[HSE12s] Ti3Mo3Ge2Si [P-62m]: atomic volume = 15.2 Å^3/atom
[PET-MAD-S 1.6 (machine-learned potential)] BaSnF6 [R-3m]: atomic volume = 15.1 Å^3/atom
[DFT (LDA)] SnGeSi4 [P3m1]: atomic volume = 22.4 Å^3/atom
[r2SCAN+rVV10] Sc3Ru2Pt [Cmmm]: atomic volume = 16.5 Å^3/atom